{"formula": "SiO2", "sg": "P2", "case": "(001) surface", "experimental value": "SiO2 (amorphous): mean surface energy 0.259 J/m² (296 K, surface in air, HF solution calorimetry)", "xc": "r2SCAN+rVV10", "remark": "may be polar", "surface energy [J/m²]": 1.51}
{"formula": "Co2Be", "sg": "I4/mcm", "case": "(112) surface", "xc": "PBEsol", "surface energy [J/m²]": 2.87}
{"formula": "HfMn3Co4", "sg": "Im-3m", "case": "(211) surface", "xc": "r²SCAN", "surface energy [J/m²]": 2.49}
{"formula": "Zn₄CoMnGe₃Te₉", "sg": "#8", "case": "(201̄) face", "xc": "r²SCAN", "remark": "may be polar", "surface energy [J/m²]": 0.37}
{"formula": "PtSb₄Si₄Te₁₁", "sg": "#1", "case": "(101) face", "xc": "r2SCAN+rVV10", "surface energy [J/m²]": 0.26}
{"formula": "Ca3AgCoFe3O12", "sg": "R3", "case": "(2-1-13) surface", "xc": "r²SCAN", "surface energy [J/m²]": 1.01}
{"formula": "DyPtAu", "sg": "#107", "case": "(110) face", "xc": "r²SCAN", "surface energy [J/m²]": 1.01}
{"formula": "LiBiSe2", "sg": "P3m1", "case": "(01-13) surface", "xc": "r2SCAN+rVV10", "surface energy [J/m²]": 0.40}
{"formula": "RbBe2(BO3)F2", "sg": "R32", "case": "(10-17) surface", "xc": "r²SCAN", "surface energy [J/m²]": 0.55}
{"formula": "Cr₅Si₃", "sg": "#22", "case": "(101) face", "xc": "r²SCAN", "surface energy [J/m²]": 1.83}
{"formula": "CuOsO₃", "sg": "#167", "case": "(011̄8) face", "xc": "r²SCAN", "surface energy [J/m²]": 1.10}
{"formula": "LaTaON₂", "sg": "#24", "case": "(010) face", "xc": "r2SCAN+rVV10", "surface energy [J/m²]": 1.72}
{"formula": "SrFeO(BO₃)", "sg": "#62", "case": "(100) face", "xc": "r2SCAN+U", "surface energy [J/m²]": 0.69}
{"formula": "Cu₂NiCl₆", "sg": "#12", "case": "(001) face", "xc": "r2SCAN+U", "surface energy [J/m²]": 0.02}
{"formula": "HoFe4Al8", "sg": "I4/mmm", "case": "(100) surface", "xc": "r²SCAN", "surface energy [J/m²]": 1.66}
{"formula": "Ta₂WSi", "sg": "#133", "case": "(100) face", "xc": "r²SCAN", "surface energy [J/m²]": 2.98}
{"formula": "LiBaSr₂Sc₂GaAs₂O₅", "sg": "#119", "case": "(103) face", "xc": "r²SCAN", "remark": "may be polar", "surface energy [J/m²]": 0.97}
{"formula": "K8Pb2O7(O2)", "sg": "P1", "case": "(11-1) surface", "xc": "r²SCAN", "surface energy [J/m²]": 0.38}
{"formula": "layered Cs₃Sb₂I₉", "case": "(101̄2) face", "xc": "r²SCAN", "surface energy [J/m²]": 0.09}
{"formula": "BaWSe₄", "sg": "#62", "case": "(001) face", "xc": "r2SCAN+rVV10", "surface energy [J/m²]": 0.24}
{"formula": "InVO₄", "sg": "#88", "case": "(114) face", "xc": "r²SCAN", "surface energy [J/m²]": 0.84}
{"formula": "ZrTiCr₂Ge₂", "sg": "#11", "case": "(112̄) face", "xc": "r²SCAN", "surface energy [J/m²]": 1.78}
{"formula": "V₉Os₃Ir₂B₂₂", "sg": "#187", "case": "(101̄7) face", "xc": "r²SCAN", "surface energy [J/m²]": 3.16}
{"formula": "Cr₅B₃", "sg": "#140", "case": "(101) face, no spin", "xc": "r²SCAN", "surface energy [J/m²]": 3.80}
{"formula": "Zr₂Rh₃Si₄", "sg": "#64", "case": "(010) face", "xc": "r²SCAN", "surface energy [J/m²]": 2.02}
{"formula": "Cs₄MnCl₆", "sg": "#128", "case": "(301) face", "xc": "r2SCAN+U+rVV10", "remark": "perhaps lowered by a distortion", "surface energy [J/m²]": 0.23}
{"formula": "Fe4Co3Ni", "sg": "P2/m", "case": "(114) surface", "xc": "r²SCAN", "surface energy [J/m²]": 2.53}
{"formula": "La₂Be₂GaGe", "sg": "#186", "case": "(112̄8) face", "xc": "r²SCAN", "surface energy [J/m²]": 1.25}
{"formula": "HgSnSe", "sg": "#67", "case": "(010) face", "xc": "r2SCAN+rVV10", "surface energy [J/m²]": 0.38}
{"formula": "Au₃Ga₄Al₂", "sg": "#164", "case": "(0001) face", "xc": "r²SCAN", "surface energy [J/m²]": 0.82}
{"formula": "FePd", "sg": "#11", "case": "(102) face", "xc": "r²SCAN", "surface energy [J/m²]": 1.74}
{"formula": "Mn₆TeO₁₂", "sg": "#148", "case": "(0001) face", "xc": "r²SCAN", "surface energy [J/m²]": 0.85}